Computed values

LiSrRhF6 in P312 by r2SCAN meta-GGA → magnitude of C_Q(Sr) 37.4 MHz, Sr NQR frequency ν_NQR (highest line) 6.23 MHz, principal component of the electric field gradient at the rhodium site -0.42 ×10²¹ V/m², EFG asymmetry parameter η at the Rh site 0.00, principal component of the electric field gradient at the fluorine site 13.6 ×10²¹ V/m², EFG asymmetry parameter η at the F site 0.19
ZrTaPt₄ in C2/m, #12 by r2SCAN meta-GGA → magnitude of C_Q(Ta) 164 MHz, Ta NQR frequency ν_NQR (highest line) 34.7 MHz
chromium germanium carbide in R3̄m, #166 by r2SCAN meta-GGA → magnitude of C_Q(Ge) 89.4 MHz, Ge NQR frequency ν_NQR (highest line) 14.9 MHz, principal component of the electric field gradient at the carbon site 0.11 ×10²¹ V/m², EFG asymmetry parameter η at the C site 0.00
Au₈InGa₂ in C2/m, #12 by r2SCAN meta-GGA → magnitude of C_Q(Ga) 11.8 MHz, Ga NQR frequency ν_NQR (highest line) 6.79 MHz
CaZnSbF in P4/nmm, #129 by r2SCAN meta-GGA → magnitude of C_Q(Zn) 3.24 MHz, Zn NQR frequency ν_NQR (highest line) 0.971 MHz, principal component of the electric field gradient at the antimony site 4.44 ×10²¹ V/m², EFG asymmetry parameter η at the Sb site 0.00, magnitude of C_Q(Sb) 58.3 MHz, Sb NQR frequency ν_NQR (highest line) 17.5 MHz
PbGdAgTe₃ in P2₁/m, #11 by r2SCAN+rVV10 → magnitude of C_Q(Gd) 106 MHz, Gd NQR frequency ν_NQR (highest line) 56.4 MHz
TiNiCu in I4mm, #107 by r2SCAN meta-GGA → magnitude of C_Q(Ni) 9.86 MHz, Ni NQR frequency ν_NQR (highest line) 4.93 MHz, principal component of the electric field gradient at the copper site -1.68 ×10²¹ V/m², EFG asymmetry parameter η at the Cu site 0.00, magnitude of C_Q(Cu) 8.93 MHz, Cu NQR frequency ν_NQR (highest line) 4.46 MHz
LiSrIn₂Br₅ in Cmc2₁, #36 by r2SCAN+rVV10 → magnitude of C_Q(Sr) 16.7 MHz, Sr NQR frequency ν_NQR (highest line) 2.76 MHz
CaLaNi4Ge4 in P4/mmm by r2SCAN meta-GGA → magnitude of C_Q(La) 3.73 MHz, La NQR frequency ν_NQR (highest line) 0.799 MHz, principal component of the electric field gradient at the nickel site 0.24 ×10²¹ V/m², EFG asymmetry parameter η at the Ni site 0.59, magnitude of C_Q(Ni) 0.944 MHz, Ni NQR frequency ν_NQR (highest line) 0.498 MHz
Ca₄Al₆PoO₁₂ in I4̄3m, #217 by r2SCAN meta-GGA → magnitude of C_Q(Al) 4.03 MHz, Al NQR frequency ν_NQR (highest line) 1.21 MHz, principal component of the electric field gradient at the polonium site 0.00 ×10²¹ V/m², principal component of the electric field gradient at the oxygen site 2.33 ×10²¹ V/m², EFG asymmetry parameter η at the O site 0.52, magnitude of C_Q(O) 1.44 MHz
Sc₆MnIn₂ in P6̄2m, #189 by r2SCAN meta-GGA → magnitude of C_Q(In) 353 MHz, In NQR frequency ν_NQR (highest line) 58.9 MHz
CoPtGe in P21/m by r2SCAN meta-GGA → magnitude of C_Q(Ge) 14.5 MHz, Ge NQR frequency ν_NQR (highest line) 2.38 MHz
RbNaPdSb2 in Cmcm by r2SCAN+rVV10 → magnitude of C_Q(Na) 1.45 MHz, Na NQR frequency ν_NQR (highest line) 0.743 MHz, principal component of the electric field gradient at the palladium site -4.39 ×10²¹ V/m², EFG asymmetry parameter η at the Pd site 0.64, magnitude of C_Q(Pd) 70.1 MHz, Pd NQR frequency ν_NQR (highest line) 19.7 MHz
MgNiRh₂C in P4/mmm, #123 by r2SCAN meta-GGA → magnitude of C_Q(Ni) 22.7 MHz, Ni NQR frequency ν_NQR (highest line) 11.3 MHz, principal component of the electric field gradient at the rhodium site -1.09 ×10²¹ V/m², EFG asymmetry parameter η at the Rh site 0.30, principal component of the electric field gradient at the carbon site -0.01 ×10²¹ V/m²
La2Ni3RuAs4 in P-4m2 by r2SCAN meta-GGA → magnitude of C_Q(Ru) 86.4 MHz, Ru NQR frequency ν_NQR (highest line) 25.9 MHz
Hf₄TaN₄ in I4/m, #87 by r2SCAN meta-GGA → magnitude of C_Q(Ta) 522 MHz, Ta NQR frequency ν_NQR (highest line) 112 MHz, principal component of the electric field gradient at the nitrogen site -0.43 ×10²¹ V/m², EFG asymmetry parameter η at the N site 0.55, magnitude of C_Q(N) 0.213 MHz, N NQR frequency ν_NQR (highest line) 0.188 MHz